DFT results

compound & case & functional & remark & adsorption energy before reaction (negative if bound) [eV] & E_rxn (product vs. separated reactants) [eV] & energy of the product at the best site found, relative to the separated reactants [eV] \\
\hline
α-cristobalite SiO2(101) with 4.9 single silanols per nm² & reaction O-SiH2(NHtBu)* + O3 → O-SiH(NHtBu)(OOOH)* (oxidant's insertion; following O-H* + SiH2(NHtBu)2 → O-SiH2(NHtBu)* + tBuNH2; the grafted Si is bonded to one O of the surface), 1.63 nm² cell & r2SCAN+rVV10 & not checked against measurements & -0.33 & -3.78 & -3.99 \\